Simulation summary

Crystal, System, Method, Remark, Energy relative to the average O site (charge +2) [eV]
an O vacancy in amorphous In-Zn oxide (In:Zn = 1:3), mean over O sites bonded to 4 Zn, r²SCAN, a learned potential made the glass; not checked against measurements, 0.00